N2H4 adsorbed on GaN(0001), with OH on three in four of the top Ga atoms and H2O on the rest, coverage 0.95 per nm², intact | r2SCAN+rVV10 (remark: the slab has an unscreened polarization field; the surface is metastable, as it has a lower form; at best metastable, as a reacted form is lower in r2SCAN+rVV10) | shortest O-H···N hydrogen bond length, from surface H to acceptor N: 1.65 Å | largest change in N-H bond length on adsorption: 0.012 Å | maximum adsorption-induced N–N bond length change: -0.001 Å